Simulation summary

formula; space group; case; method; result
Na3Ti2VO6; #2; -; r2SCAN+U shifted to the HSE06 gap; direct optical absorption coefficient α at λ = 589 nm 16 per μm
Au3ScO6; P-1; Cr on Sc's site, in equilibrium with the phases into which the crystal would decompose; r2SCAN with HSE06 band edges; "formation energy in the +2 charge state with the Fermi level at the valence band maximum 0.49 eV; formation energy in the +1 charge state with the Fermi level at the valence band maximum 0.04 eV; formation energy in the 0 charge state with the Fermi level at the valence band maximum 0.93 eV"